DFT results

According to rev-vdW-DF2, the band of the Hf-N stretch of N bonded to two C and Hf (mixed with the rock of NH2 bonded to Hf and Si; the lower in wavenumber of 2 such; one mode per cell) at the reacting site after the step N-H* + Hf(NEtMe)4 → N-Hf(NEtMe)3* + HNEtMe on α-cristobalite SiO2(101) with 4.9 NH2 per nm² (1.6 nm² cell) (remark: one of several forms of this termination; the product may have lower forms) has a mean length of the bonds involved in the stretch of 2.070 angstrom.
At the DFT-PBEsol level, the band of the Si-H stretch of SiH bonded to Ge and two Si (one mode per cell) at the reacting site after the step B2H6(g) → BH3* + BH3(g) (at two bonded surface atoms (bare Ge and bare Ge)) on otherwise hydrogen-covered silicon (110) face (1.3 nm² cell) (remark: the product may have lower forms) shows a mean length of the bonds involved in the stretch of 1.508 angstrom.
At the r²SCAN+rVV10 level, the band of the N-H stretch of weakly hydrogen-bonded NH bonded to two Si (one mode per cell) at the reacting site after the step O-H* + SiMe3(NMe2) → O-SiMe3* + HNMe2 on β-Si3N4(0001) with 6.0 OH and 6.0 NH per nm² (1.5 nm² cell) (remark: the product may have lower forms) shows a mean length of the bonds involved in the stretch of 1.013 angstrom, a Cartesian force constant of the bonded pair projected onto the bond axis of 41.1 eV/Å² and a H···O H-bond distance of 2.32 angstrom.